Computed values

## BaScO3 in Pm-3m
hybrid DFT (HSE06) results
remark: the magnetic order is undecided
maximum on-site magnetic moment: 0.36 Bohr magnetons
magnetic polarization J: 0.16 T
energy by which FM order is favored over the best competing order: 20 meV per magnetic atom

## Cu16Fe7InSn8Se32 in I-42m
DFT (r2SCAN) results
remark: the magnetic order is undecided
maximum on-site magnetic moment: 3.27 Bohr magnetons
magnetic polarization J: 0.03 T
magnitude of the spin polarisation of the Fermi-level density of states: 1 %
energy by which FM order is favored over the best competing order: -12 meV per magnetic atom